{"compound": "1T-ZrS2 monolayer, free-standing, with adjacent upper-face and lower-face S vacancies at minimum separation and one Rh atom", "method": "r2SCAN+rVV10", "remark": "this method missed its lab check; the empty opening is metastable", "most favorable site energy measured from bulk rhodium [eV]": -0.38}